tetragonal BaSrSO (I4̄m2) | r²SCAN+rVV10 | hole effective mass mh* harmonically averaged over directions: 0.702 mₑ
monoclinic Zr₃S₂Se₄ (C2/m), freestanding sheet, 2 layers thick | rVV10 | hole effective mass mh* harmonically averaged over directions: 0.195 mₑ
W2Mo3S2Se8 (Cm) | HSE06+D3(BJ) | hole effective mass mh* harmonically averaged over directions: 0.774 mₑ
CaCu3Si2Ge2O12 (C2/m) | LDA (remark: doubtful) | hole effective mass mh* harmonically averaged over directions: 6.074 mₑ
trigonal Pd₃V₂S₈ (P3̄m1) | r²SCAN+D3(BJ) | hole effective mass mh* harmonically averaged over directions: 1.105 mₑ
tetragonal AgZn₂AlS₄ (I4̄2m) | r2SCAN | hole effective mass mh* harmonically averaged over directions: 0.720 mₑ | polycrystalline shear modulus in the Voigt-Reuss-Hill approximation: 28.54 GPa | isotropic Young's modulus in the Voigt–Reuss–Hill (VRH) scheme: 76.08 GPa | elastic modulus C11: 99.96 GPa | elastic modulus C12: 63.24 GPa | elastic modulus C13: 64.75 GPa
SrCaMgP2 (Cmc21) | PBEsol | hole effective mass mh* harmonically averaged over directions: 0.433 mₑ | polycrystalline shear modulus in the Voigt-Reuss-Hill approximation: 31.97 GPa | isotropic Young's modulus in the Voigt–Reuss–Hill (VRH) scheme: 78.55 GPa | Hill-averaged Poisson ratio: 0.228 | longitudinal acoustic velocity (polycrystalline average): 5.567 km/s | transverse acoustic velocity vT in polycrystalline form: 3.303 km/s
rhombohedral SnLaBiPbO₆ (R3) | PBEsol | hole effective mass mh* harmonically averaged over directions: 2.814 mₑ
orthorhombic Mg₅BeNiO₈ (Immm) | PBEsol (remark: doubtful) | hole effective mass mh* harmonically averaged over directions: 3.247 mₑ
monoclinic InGaSe₃ (C2/m), freestanding sheet, layer number N = 1 | r²SCAN+D3(BJ) | hole effective mass mh* harmonically averaged over directions: 2.750 mₑ
HfSn2GeO8 (Immm) | mBEEF | hole effective mass mh* harmonically averaged over directions: 1.657 mₑ
TlCdF2Br (P4mm) | r²SCAN+rVV10 | hole effective mass mh* harmonically averaged over directions: 1.529 mₑ
monoclinic Sr₂Cu₂In₂Se₅S (Cm) | r2SCAN (remark: doubtful) | hole effective mass mh* harmonically averaged over directions: 0.617 mₑ
triclinic InAl₃SbAs₃ (P1) | r2SCAN | hole effective mass mh* harmonically averaged over directions: 0.219 mₑ | ΔH_mix relative to InAl₃Sb₄ (Cm) and InAl₃As₄ (Cm): 22.55 meV/atom
CsYMnBr6 (P312) | r2SCAN (remark: doubtful) | hole effective mass mh* harmonically averaged over directions: 4.199 mₑ
trigonal K₃Cl₂I (P3̄m1) | rVV10 | hole effective mass mh* harmonically averaged over directions: 1.234 mₑ
monoclinic WMoSSe₃ (P2₁/m), freestanding sheet, 4 layers thick | r²SCAN+D3(BJ)-ATM | hole effective mass mh* harmonically averaged over directions: 0.889 mₑ
trigonal Li₂PdI₆ (P3̄1m) | rVV10 | hole effective mass mh* harmonically averaged over directions: 0.595 mₑ | polycrystalline shear modulus in the Voigt-Reuss-Hill approximation: 3.90 GPa | isotropic Young's modulus in the Voigt–Reuss–Hill (VRH) scheme: 10.81 GPa | elastic modulus C11: 33.73 GPa | elastic modulus C12: 10.35 GPa
monoclinic Cu₂Ga₂Te₃S (C2) | mBJ | hole effective mass mh* harmonically averaged over directions: 0.346 mₑ
trigonal CsPdO₆I (P312) | HSE06 (remark: doubtful) | hole effective mass mh* harmonically averaged over directions: 3.195 mₑ
tetragonal AcCdAsO (P4/nmm) | PBEsol | hole effective mass mh* harmonically averaged over directions: 0.234 mₑ
triclinic MgAl₂S₂Se₂ (P1) | HSE06 (remark: doubtful) | hole effective mass mh* harmonically averaged over directions: 1.460 mₑ
monoclinic Zr₄S₇Se (Cm), freestanding sheet, 2 layers thick | rVV10 | hole effective mass mh* harmonically averaged over directions: 0.266 mₑ
monoclinic TeSe₂ (C2/m), freestanding sheet, 2 layers thick | r²SCAN+D3(BJ) (remark: doubtful) | hole effective mass mh* harmonically averaged over directions: 0.296 mₑ
triclinic ReSeTe (P1̄) | rVV10 | hole effective mass mh* harmonically averaged over directions: 0.585 mₑ | polycrystalline shear modulus in the Voigt-Reuss-Hill approximation: 26.90 GPa | isotropic Young's modulus in the Voigt–Reuss–Hill (VRH) scheme: 67.90 GPa | Hill-averaged Poisson ratio: 0.262
trigonal SnPt₂Se₆ (P3̄1m), freestanding sheet, layer number N = 1 | rev-vdW-DF2 (remark: doubtful) | hole effective mass mh* harmonically averaged over directions: 0.678 mₑ
orthorhombic Y₃BiO₄Se₂ (Amm2) | PBEsol | hole effective mass mh* harmonically averaged over directions: 0.617 mₑ | polycrystalline shear modulus in the Voigt-Reuss-Hill approximation: 34.50 GPa | isotropic Young's modulus in the Voigt–Reuss–Hill (VRH) scheme: 91.51 GPa | highest Γ-point phonon frequency of the simulation cell: 592.5 1/cm | ΔH_mix relative to Bi₂O₂Se (I4/mmm) and Y₂O₂Se (I4/mmm): 9.219 meV/atom | Hill-averaged Poisson ratio: 0.326
monoclinic Mg₅Se₃STe (Cm) | r2SCAN | hole effective mass mh* harmonically averaged over directions: 0.715 mₑ | ΔH_mix relative to Mg₅Se₄Te (I4/m) and Mg₅S₄Te (I4/m): 3.608 meV/atom
rhombohedral InAl₃As₂Sb₂ (R3m) | PBEsol | hole effective mass mh* harmonically averaged over directions: 0.140 mₑ | polycrystalline shear modulus in the Voigt-Reuss-Hill approximation: 30.20 GPa | isotropic Young's modulus in the Voigt–Reuss–Hill (VRH) scheme: 77.11 GPa | elastic modulus C11: 102.8 GPa | elastic modulus C12: 36.89 GPa
rhombohedral ZnCdSn₂O₆ (R3) | mTASK | hole effective mass mh* harmonically averaged over directions: 2.030 mₑ
monoclinic Li₂TaO₃ (C2/m) | PBEsol (remark: doubtful: the gap is so narrow that the bands may be inverted) | hole effective mass mh* harmonically averaged over directions: 1.450 mₑ
triclinic La₄Al₃GaO₁₂ (P1̄) | PBEsol (remark: doubtful) | hole effective mass mh* harmonically averaged over directions: 1.552 mₑ